Crystal, System, Functional, Remark, Largest cyclopentadienyl–Hf–O angle [°], Bond angle ∠(O–Hf–O) [°]
gaseous HfCp2(OH)2⁻, "doublet, anion of: bis(cyclopentadienyl)dihydroxohafnium", ωB97X-D3(BJ), more diffuse functions might bind the anion more; the ion is at best metastable, 109, 80